Computed values

formula & space group & case & method & result \\
\hline
AuY2Si2 & - & (100)-oriented slab, approximately 10 Å thick, indexed in the ordered unit cell, with La on the outermost Y sites & r²SCAN & WF 2.43 eV \\
(001) InBiS3 surface & Pnma, orthorhombic & 19.5 Å thick film & HSE & average nearest-neighbor distance 2.565 Å; film thickness (nucleus to nucleus) 18.75 Å; shortest nearest-neighbor distance 2.519 Å \\